{"formula": "diamond-cubic Ge", "sg": "Fd-3m", "case": "interstitial P, charge +1, no free-carrier scattering", "xc": "r²SCAN + T-matrix and Boltzmann transport", "remark": "this method missed its lab check on dopants that give free carriers; rough, as it's largely extrapolated to long waves", "lattice thermal conductivity κ_L (300 K, 1e21 defects/cm³) [W/mK]": 5.87}
{"formula": "4H-SiC", "case": "substitutional iron impurity at the silicon site, 4H polytype, hexagonal (h) Si site, neutral, 1e20 defects/cm³", "xc": "PBEsol (partly with r²SCAN force constants) + T-matrix and Boltzmann transport", "remark": "the same calculation in r2SCAN missed its lab check; from a small supercell, whose images affect the defect strongly", "phonon thermal conductivity normal to the c-axis at 300 K [W/mK]": 245, "lattice contribution to the thermal conductivity in the c direction at 300 K [W/mK]": 220}
{"formula": "zinc-blende InP", "sg": "F-43m", "case": "V on In's site, neutral, 2 unpaired electrons, 1e20 defects/cm³", "xc": "r²SCAN + T-matrix and Boltzmann transport", "remark": "this method missed its lab check; leaves out scattering by the defect's spin or reorientation", "κ_L (300 K, defect mass perturbation only) [W/mK]": 40.3, "κ_L (300 K, defect IFC perturbation only) [W/mK]": 44.6}
{"formula": "wurtzite BeO", "case": "substitutional fluorine impurity at the oxygen site, charge +1, no free-carrier scattering, 1e20 defects/cm³, averaged over directions", "xc": "HSE06 (partly with r²SCAN force constants) + T-matrix and Boltzmann transport", "remark": "the same calculation in r2SCAN missed its lab check on dopants that give free carriers; the defect's scattering is probably a little low", "κ_ph at 300 K for a 20 nm phonon-boundary scattering length [W/mK]": 49.5, "κ_ph at 300 K for a 100 nm phonon-boundary scattering length [W/mK]": 119, "κ_ph at 300 K for a 1000 nm phonon-boundary scattering length [W/mK]": 202}
{"formula": "zinc-blende BP", "case": "interstitial nickel, neutral, 1e20 defects/cm³", "xc": "r²SCAN + T-matrix and Boltzmann transport", "remark": "this method missed its lab check", "κ_ph at 300 K for a 20 nm phonon-boundary scattering length [W/mK]": 31.0, "κ_ph at 300 K for a 100 nm phonon-boundary scattering length [W/mK]": 81.3, "κ_ph at 300 K for a 1000 nm phonon-boundary scattering length [W/mK]": 151}
{"formula": "beta-Si3N4", "sg": "P63/m", "case": "interstitial O, neutral, 1e20 defects/cm³, averaged over directions", "xc": "HSE06 (partly with r²SCAN force constants) + T-matrix and Boltzmann transport", "remark": "the same calculation in r2SCAN missed its lab check; this method makes the pure crystal's conductivity far too high", "κ_ph at 300 K for a 20 nm phonon-boundary scattering length [W/mK]": 20.6, "κ_ph at 300 K for a 100 nm phonon-boundary scattering length [W/mK]": 44.8, "κ_ph at 300 K for a 1000 nm phonon-boundary scattering length [W/mK]": 87.7}
{"formula": "tetragonal rutile SnO₂", "case": "substitutional yttrium impurity at the tin site, charge -1, no free-carrier scattering, 1e20 defects/cm³", "xc": "PBEsol (partly with r²SCAN force constants) + T-matrix and Boltzmann transport", "remark": "the same calculation in r2SCAN missed its lab check on dopants that give free carriers; the defect's scattering is probably a little low", "phonon thermal conductivity normal to the c-axis at 300 K [W/mK]": 28.6, "lattice contribution to the thermal conductivity in the c direction at 300 K [W/mK]": 42.2}
{"formula": "monoclinic HfO₂", "case": "substitutional carbon impurity at the oxygen site, threefold O site, charge +4, C relaxed off the site, like an interstitial beside a vacancy, no free-carrier scattering, averaged over directions", "xc": "PBEsol (partly with r²SCAN force constants) + T-matrix and Boltzmann transport", "remark": "the same calculation in r2SCAN missed its lab check on dopants that give free carriers; the defect's scattering is probably a little low; the host's anharmonic force constants fit less well than usual", "lattice heat conductivity for 1 × 10¹⁷ defects per cubic centimetre at 300 K [W/mK]": 13.1, "κ_lat(300 K) at a defect concentration of 1×10¹⁸ cm⁻³ [W/mK]": 13.0, "phonon thermal conductivity at 300 K and a defect density of 1 × 10¹⁹ cm⁻³ [W/mK]": 12.3, "lattice thermal conductivity (LTC) with 1 × 10^20 defects/cm^3 at T = 300 K [W/mK]": 8.86, "lattice thermal conductivity κ_L (300 K, 1e21 defects/cm³) [W/mK]": 4.04}